Calculated properties

At the r2SCAN-D4/SMD//B3LYP-D4 level, the aqueous cleavage of the Si-Si bond of SiH(SiH3)2-SiH3 (a cluster model of silicon) by water (helped by F⁻) (3 further explicit waters, etchant at 1 mol/L, associative path) (remark: this method missed its lab check) shows a Gibbs free energy barrier at 25 °C (largest rise from the reactants or any preceding minimum) of 122.1 kJ/mol and a decadic logarithm of the Eyring–Polanyi rate per bond in s⁻¹ at 25 °C with etchant at 1 mol dm⁻³ of -8.6.

At the HISS level, Si on C's site near the interface of SiO2 on 4H-SiC(11-20) (0.3 Å into the 4H-SiC from interface 2, at a site bonded to 1 O + 3 Si) (remark: one site in one model; the same calculation in HSE06 missed its lab check) shows a (+1/0) charge transition level above the VBM of 4H-SiC of 1.59 eV.

According to rev-vdW-DF2//r2SCAN+rVV10, bis(ethylcyclopentadienyl)ruthenium adsorbed on a full inhibitor layer of butanethiol (bound by BuSH + OH* → C4H9S* + H2O; 3.3 per nm²), less one molecule per cell, on OH-terminated amorphous HfO2 (6.7 OH nm⁻²) (1.19 nm² cell) (remark: not checked against measurements; one patch of a glass that a learned potential made) has an adsorption energy for molecular (undissociated) adsorption, negative if favorable of -1.00 eV.

According to LDA, Hf0.5Zr0.5O2 in the antipolar Pbca phase with Sc substituting on 6.25% of cation sites and O-site vacancies on 1.56% (compensating) plus 1.56% (uncompensated) of O sites (stress-free, one quasi-random Hf15Zr15Sc2O62 cell) (remark: not checked against measurements) has a shortest pseudocubic lattice parameter of 4.969 Å, a length of the middle pseudocubic axis of 5.013 Å and a longest edge of the pseudocubic cell of 5.183 Å.

According to r²SCAN, an O atom (bonded to 3 In and 1 Zn at 1.97 to 2.22 Å) in amorphous In-Ga-Zn oxide (In:Ga:Zn = 2:1:1) (defect-free, quenched sample 1) (remark: such values missed their lab check; a learned potential made the glass) has a nuclear quadrupole coupling constant C_Q of ¹⁷O of -1.97 MHz and a quadrupolar asymmetry parameter ηQ of 0.68.

At the r2SCAN+rVV10 level, one Xe atom in phosphosilicate glass with one P to eight Si (modelled as Si32P4O74) (at one cell's lowest site, centred 3 Å from the nearest atom of the undisturbed glass, closest contact Xe to O 3.25 Å) (remark: not checked against measurements; the glass is a bond-switching model; bonds of the glass change; counted from a lower form of the glass) shows an incorporation energy E_inc (free-gas reference, negative means bound) of -0.10 eV and a ZPE term in the dissolution energy of 0.01 eV.

According to ωB97M-V//ωB97X-D3(BJ), the gas-phase reaction e + GaH3(NH3) → NH3⁺ + GaH3 + 2e (remark: not checked against measurements) has a 0 K thermochemical threshold energy of 10.92 eV.

At the r²SCAN level, an O atom (bonded to 1 In and 2 Ga; 2.95 Å from the defect) at an O vacancy holding two H (charge 0; as two H on metals; the missing O was bonded to 1 In and 3 Zn; nearest metals Zn at 1.9 Å, In at 2.0 Å, Zn at 2.1 Å, Zn at 2.9 Å and Zn at 3.1 Å) in low-density amorphous InGaZnO4 (4.75 g/cm³) (remark: such values missed their lab check; a learned potential made the glass) shows a nuclear quadrupole coupling constant C_Q of ¹⁷O of 6.16 MHz and a quadrupolar asymmetry parameter ηQ of 0.36.